{"formula": "amorphous 1:4:1 indium-gallium-zinc oxide", "case": "O atom (bonded to 1 In and 2 Ga; 2.42 Å from the defect) at interstitial H (charge -1; as H on metal; nearest metals Ga at 1.6 Å, Zn at 1.8 Å, Ga at 2.8 Å, Ga at 2.9 Å and Ga at 3.0 Å)", "xc": "r2SCAN", "remark": "not checked against measurements; a learned potential made the glass; usually not the lowest form at this charge; without the cell's charged background, about 0.2 eV higher per unit of positive charge; with the core hole its sign may differ", "O 1s BE shift (initial state only) vs. mean O BE of the defect-free film [eV]": -0.92, "initial-state ΔBE(O 1s) vs. the same atom without the defect [eV]": -0.51}
{"formula": "amorphous In-Ga oxide (In:Ga = 1:5)", "case": "O atom (bonded to 3 Ga; 3.85 Å from the defect) at an O vacancy (charge 0; the missing O was bonded to 3 Ga; nearest metals Ga at 1.5 Å, Ga at 2.0 Å, Ga at 2.1 Å, In at 3.5 Å and Ga at 3.7 Å)", "xc": "r2SCAN", "remark": "not checked against measurements; a learned potential made the glass; with the core hole its sign may differ", "O 1s BE shift (initial state only) vs. mean O BE of the defect-free film [eV]": 0.44, "initial-state ΔBE(O 1s) vs. the same atom without the defect [eV]": -0.01}
{"formula": "amorphous oxide of Ga and Zn in the atomic ratio 5:1", "case": "O atom (bonded to 3 Ga and 1 Zn; 3.32 Å from the defect) at an O vacancy (charge +2; the missing O was bonded to 3 Ga; nearest metals Ga at 2.2 Å, Ga at 2.5 Å, Ga at 2.6 Å, Ga at 3.1 Å and Zn at 3.1 Å)", "xc": "r2SCAN", "remark": "not checked against measurements; a learned potential made the glass; without the cell's charged background, about 0.2 eV higher per unit of positive charge; with the core hole its sign may differ", "O 1s BE shift (initial state only) vs. mean O BE of the defect-free film [eV]": 0.21, "initial-state ΔBE(O 1s) vs. the same atom without the defect [eV]": 0.38}
{"formula": "amorphous oxide of In and Zn in the atomic ratio 1:1", "case": "O atom (bonded to 2 In and 1 Zn; 3.61 Å from the defect) at an O vacancy holding one H (charge -1; as H on metal; the missing O was bonded to 1 In and 2 Zn; nearest metals Zn at 1.7 Å, In at 1.9 Å, Zn at 2.0 Å, Zn at 3.1 Å and Zn at 3.4 Å)", "xc": "r2SCAN", "remark": "not checked against measurements; a learned potential made the glass; it may ionize in a larger cell; metals trap two of the electrons, and in HSE06 such forms are almost never as stable as charge +1; without the cell's charged background, about 0.2 eV higher per unit of positive charge; with the core hole its sign may differ", "O 1s BE shift (initial state only) vs. mean O BE of the defect-free film [eV]": -0.43, "initial-state ΔBE(O 1s) vs. the same atom without the defect [eV]": -0.20}